1. gaseous IrCl2Br2, name: dibromodichloroiridium: r2SCAN-D4//ωB97X-D3(BJ) (remark: a ground state's spin is unsure) electronic energy of the quartet relative to the doublet -0.22 eV
2. gaseous ZrEt, name: ethylzirconium: ωB97M-V//ωB97X-D3(BJ) (remark: a ground state's spin is unsure) electronic energy of the quartet relative to the doublet 0.16 eV
3. gaseous MnBr(CO)3⁻, doublet, anion of: bromotricarbonylmanganese: PBE0-D3(BJ)//ωB97X-D3(BJ) electronic energy of the quartet relative to the doublet 0.31 eV
4. gaseous ZrEtCl⁻, doublet, anion of: chloro(ethyl)zirconium: PBE0-D3(BJ)//ωB97X-D3(BJ) electronic energy of the quartet relative to the doublet 0.06 eV
5. gaseous Ru(dmae)2⁺, doublet, cation of: bis(2-dimethylaminoethoxo)ruthenium: r2SCAN-D4//ωB97X-D3(BJ) (remark: a ground state's spin is unsure) electronic energy of the quartet relative to the doublet -0.01 eV
6. gaseous WCp(CO)(NO)⁺, doublet, cation of: carbonyl(cyclopentadienyl)(nitrosyl)tungsten: B2GP-PLYP-D3(BJ)//ωB97X-D3(BJ) (remark: spin-contaminated) electronic energy of the quartet relative to the doublet 0.28 eV